Ga2AlPAs2 [No. 119]
functional: optB88-vdW
transverse acoustic velocity vT in polycrystalline form: 3.215 km/s
elastic-constant Debye temperature TD: 373.6 K

TiMoCo6 [P-6m2]
functional: EAM (force field)
elastic stiffness c11: 159.9 GPa
elastic stiffness c12: 211.5 GPa
elastic stiffness c13: 96.97 GPa
elastic stiffness c33: 278.1 GPa
elastic stiffness c44: 41.64 GPa

magnesium platinum titanium oxide (MgPtTiO4) [No. 74]
functional: PBEsol
lattice parameter a: 5.707 Å
lattice constant b: 5.904 Å
c-axis length: 9.848 Å
density: 6.630 g/cm^3
mean NN distance: 1.990 Å
shortest center-to-vertex distance in the Mg coordination polyhedron: 1.998 Å

copper fluoride (CuF2), free-standing 2D crystal, on the lattice of AgF2
functional: HSEsol
net magnetic moment μ: 0.3 μB per atom

Ta3NbCN3 [Cm], at 3 GPa
functional: SCAN
D(E) averaged from about 0.2 eV below to about 0.2 eV above EF: 0.277 states/eV per atom

indium gallium aluminum phosphide (InGaAlP3) [No. 156], +1% biaxial strain in the (0001) plane
functional: HSE06@PBE
computed Eg (direct): 1.849 eV

bcc W
functional: r2SCAN
bulk modulus B: 332 GPa
experiment: bulk modulus 311 GPa (293 K)

barium titanium tin oxide (Ba2TiSnO6) [No. 25], +2.4% biaxial strain in the (100) plane
functional: GLLB-SC
computed electronic band gap: 3.3 eV

anatase TiO2 [No. 141], +0.5% uniaxial strain along [110]
functional: PBE
lattice parameter a: 3.809 Å
c-axis length: 9.690 Å
density: 3.774 g/cm^3
mean NN distance: 1.950 Å
shortest center-to-vertex distance in the O coordination polyhedron: 1.950 Å
maximum distance from O to its first-shell neighbors: 2.003 Å
experiment: unstrained TiO2 (anatase, I41/amd): a = 3.782, c = 9.502 Å, density 3.84 g/cm³

Pd3Li [Pm-3m]
functional: PBE
elastic stiffness c44: 61.21 GPa
Poisson's ratio (Hill): 0.348
polycrystalline longitudinal sound velocity: 4.366 km/s
transverse acoustic velocity vT in polycrystalline form: 2.106 km/s
elastic-constant Debye temperature TD: 288.4 K

Mn2SeO4F2 [No. 15]
functional: PBE+U
net magnetic moment μ: 0.0 μB per atom

barium magnesium germanide (BaMgGe) [No. 216]
functional: SevenNet-l3i5 (machine-learned potential)
remark: without LO-TO splitting
maximum zone-center phonon frequency (no LO-TO splitting): 175 cm^-1